Simulation summary

Si-O-N glass (N/(N+O) = 0.45) was studied in r²SCAN+rVV10 (remark: a learned potential made the glass; this method failed its lab check; its conductivities tend to be low), where its vibrational thermal conductivity at 100 K in the Allen–Feldman model equals 0.428 W/mK, its vibrational thermal conductivity at 150 K in the Allen–Feldman model equals 0.659 W/mK, its vibrational thermal conductivity at 200 K in the Allen–Feldman model equals 0.833 W/mK, its vibrational thermal conductivity at 250 K in the Allen–Feldman model equals 0.966 W/mK, its vibrational thermal conductivity at 400 K in the Allen–Feldman model equals 1.21 W/mK and its vibrational thermal conductivity at 500 K in the Allen–Feldman model equals 1.30 W/mK.

Within r²SCAN+rVV10, amorphous Ti62Ba19Si12Bi7 oxide (remark: a learned potential made the glass; this method failed its lab check; its conductivities tend to be low) is found to have a vibrational thermal conductivity at 100 K in the Allen–Feldman model of 0.382 W/mK, a vibrational thermal conductivity at 150 K in the Allen–Feldman model of 0.530 W/mK, a vibrational thermal conductivity at 200 K in the Allen–Feldman model of 0.639 W/mK, a vibrational thermal conductivity at 250 K in the Allen–Feldman model of 0.718 W/mK, a vibrational thermal conductivity at 400 K in the Allen–Feldman model of 0.850 W/mK and a vibrational thermal conductivity at 500 K in the Allen–Feldman model of 0.892 W/mK.

Within r²SCAN+rVV10, AsS glass (atomic ratio As:S = 40:60) (remark: a learned potential made the glass; this method failed its lab check; its conductivities tend to be low) is found to have a vibrational thermal conductivity at 100 K in the Allen–Feldman model of 0.157 W/mK, a vibrational thermal conductivity at 150 K in the Allen–Feldman model of 0.176 W/mK, a vibrational thermal conductivity at 200 K in the Allen–Feldman model of 0.187 W/mK, a vibrational thermal conductivity at 250 K in the Allen–Feldman model of 0.193 W/mK, a vibrational thermal conductivity at 400 K in the Allen–Feldman model of 0.201 W/mK and a vibrational thermal conductivity at 500 K in the Allen–Feldman model of 0.203 W/mK.

Within r²SCAN+rVV10, amorphous Si59Al33Li8 oxide (remark: a learned potential made the glass; the cells have voids; this method failed its lab check; its conductivities tend to be low) is found to have a vibrational thermal conductivity at 600 K in the Allen–Feldman model of 1.23 W/mK.